O-deficient, Sr-doped monoclinic Hf₀.₅Zr₀.₅O₂ (P21/c), 3.12% of cation sites holding Sr and 1.56% of O sites empty for charge neutrality, clamped to the polar phase's (111) plane at +3% biaxial strain, in its own lowest orientation, one quasi-random Zr16Hf15SrO63 cell | r2SCAN+rVV10 (remark: not checked against measurements) | film energy relative to the polar orthorhombic phase (Pca2_1) film -39.3 meV per formula unit
t-Hf₀.₅Zr₀.₅O₂:Mg (P42/nmc) with 6.25% Mg on the cation sublattice and 3.12% charge-compensating V_O on the O sublattice, clamped to the polar phase's (001) plane at -2% biaxial strain, in its own lowest orientation, one quasi-random Hf15Zr15Mg2O62 cell | DFT (LDA) (remark: the same calculation in r2SCAN+rVV10 missed its lab check) | film energy relative to the polar orthorhombic phase (Pca2_1) film -22.7 meV per formula unit